First-principles data

## Al2LaMg (P4/mmm)
rev-vdW-DF2 results
remark: doubtful
mean Fermi velocity: 5.137 10⁵ m/s

## Ga2AgHf (P4/mmm)
vdW-DF3-opt1 results
remark: doubtful
mean Fermi velocity: 6.958 10⁵ m/s

## CuRuZrSc (P4mm)
r2SCAN+rVV10 results
remark: doubtful
mean Fermi velocity: 4.087 10⁵ m/s

## PbZr (Cmcm)
rev-vdW-DF2 results
remark: doubtful
mean Fermi velocity: 3.119 10⁵ m/s

## GaInZrY (P4mm)
PBEsol results
remark: doubtful
mean Fermi velocity: 2.923 10⁵ m/s

## InMg (P4/mmm)
PBEsol results
remark: doubtful
mean Fermi velocity: 12.64 10⁵ m/s

## MgY2Rh (P4/mmm)
HSE06 results
remark: doubtful
mean Fermi velocity: 3.383 10⁵ m/s

## LaMg2Sr (P4/mmm)
BLYP results
remark: doubtful
mean Fermi velocity: 2.869 10⁵ m/s

## CdZnHf2 (P4/mmm)
rev-vdW-DF2 results
mean Fermi velocity: 3.729 10⁵ m/s

## Au3Pt (C2/m), +2.4% biaxial strain in the (001) plane
PBEsol results
mean Fermi velocity: 7.760 10⁵ m/s
energy relative to the unstrained cell: 6.400 meV/atom
mean in-plane stress, positive in tension: 2.551 GPa

## In (R-3m)
HSE06 results
remark: doubtful
mean Fermi velocity: 13.78 10⁵ m/s

## MgNb2Sc (P4/mmm)
optB86b-vdW results
mean Fermi velocity: 2.672 10⁵ m/s